Simulation summary

Calculations on the etch step (*Si)3Si• + FNO(g) → (*Si)3SiF + NO(g) (the dangling bond taking F from FNO) on Si(111), with one F on each top Si atom (1.15 nm² cell) with r2SCAN+rVV10 yield a bond length of the newly formed Si–F bond in the product state of 1.60 Å.